DFT results

compound, space group, case, theory, result, lab value
Au2ZnSiTe4, "I-4, no. 82", -, r2SCAN, a 6.215 Å; c 12.10 Å; crystal density 7.093 g/cm3; mean nearest-neighbour (NN) spacing 2.615 Å, -
BaCa3S4, "P4/mmm, no. 123", at 2 GPa, HSE06, a 4.156 Å; c 11.62 Å; crystal density 3.192 g/cm3; mean nearest-neighbour (NN) spacing 2.816 Å; average of the 6 shortest interatomic distances from the S site 2.928 Å, -
IrPt2Al2, "C2/m, no. 12", -, r2SCAN, a 7.113 Å; unit cell dimension b 4.109 Å; c 5.170 Å; crystal density 13.99 g/cm3; mean nearest-neighbour (NN) spacing 2.515 Å; mean interatomic distance between iridium and its 6 nearest neighbouring atoms 2.544 Å, -
AuCu3, "R-3m, no. 166", -, r2SCAN, a 5.288 Å; c 6.453 Å; crystal density 12.36 g/cm3; mean nearest-neighbour (NN) spacing 2.638 Å; mean interatomic distance between gold and its 12 nearest neighbouring atoms 2.641 Å, -
w-indium(III) nitride, -, uniaxial [1-100] strain of +1.5%, r2SCAN, a 3.586 Å; c 5.707 Å; crystal density 6.802 g/cm3; mean nearest-neighbour (NN) spacing 2.167 Å; minimum first-shell distance around N 2.167 Å; distance from N to its farthest first-shell neighbor 2.176 Å, "unstrained InN (P63mc): a = 3.533, c = 5.692 Å; unstrained InN (wurtzite, P63mc): density 6.78 g/cm³"
Ta2NiAl3, "R-3m, no. 166", -, r2SCAN, a 5.078 Å; c 11.78 Å; crystal density 9.502 g/cm3; mean nearest-neighbour (NN) spacing 2.594 Å, -
Zr2PdH2, "I4/mmm, no. 139", -, r2SCAN, a 3.218 Å; c 12.48 Å; crystal density 7.479 g/cm3; mean nearest-neighbour (NN) spacing 2.253 Å, -
Mg6Ga2N, Fm-3m, -, r2SCAN, a 8.577 Å; crystal density 3.151 g/cm3; mean nearest-neighbour (NN) spacing 2.317 Å, -